Calculated properties

KTeF5 (Pbcm) by DFT (r2SCAN) → static relative permittivity 4.4
trirutile Cr2WO6 by PBEsol+U → static relative permittivity 17.8
Cu4SnP10 (R3m) by DFT (r2SCAN) → static relative permittivity 16.0
Ba2BiFeO6 (Fm-3m) by r²SCAN+U and HSE06 → static relative permittivity 27.3
hexagonal perovskite Ba3ErRu2O9 by r²SCAN and HSE06 → static relative permittivity 23.6
BaAu2SiSeS3 (P1) by r²SCAN and r²SCAN+rVV10 → static relative permittivity 11.8
BaCaVO(PO4)2 (P21/c) by r²SCAN+U and HSE06 → static relative permittivity 10.2
normal spinel magnesium gallium oxide by DFT (r2SCAN) → static relative permittivity 9.6 [observed: static permittivity 11.7 (spinel)]
SnV3O8 (Cm) by r²SCAN+U and HSE06 → static relative permittivity 23.4
Ba2Cu3F12 (P-1) by PBEsol+U → static relative permittivity 10.2
La4As2O3S6 (Iba2) by DFT (r2SCAN) → static relative permittivity 13.4
Ba4SrAu2O8 (I4/mmm) by DFT (r2SCAN) → static relative permittivity 22.2
MnPt3O6 (Cmmm) by r²SCAN+U and PBEsol+U → static relative permittivity 18.2
NdMnPO (P4/nmm) by r²SCAN and HSE06 → static relative permittivity 18.7
Sr2YAlTe5 (Cmc21) by r²SCAN and r²SCAN+rVV10 → static relative permittivity 14.0
CaCr2(PO4)2 (P-1) by r²SCAN+U and HSE06 → static relative permittivity 8.9
cubic antiperovskite Sr3PN by r²SCAN and r²SCAN+rVV10 → static relative permittivity 73.5
SrCuF6 (P-1) by r²SCAN and HSE06 → static relative permittivity 9.9
Ca2Sb2S5 (P21/c) by r²SCAN and r²SCAN+rVV10 → static relative permittivity 15.1
UMo5O16 (P2) by r²SCAN+U and HSE06 → static relative permittivity 15.7
BaAl4Sb2O12 (I4/m) by DFT (r2SCAN) → static relative permittivity 11.1
AgAuF6 (P312) by DFT (r2SCAN) → static relative permittivity 13.4
Ca3La3(BO3)5 (P63mc) by DFT (r2SCAN) → static relative permittivity 13.7
BiCrO4F (C2/m) by DFT (r2SCAN) → static relative permittivity 21.9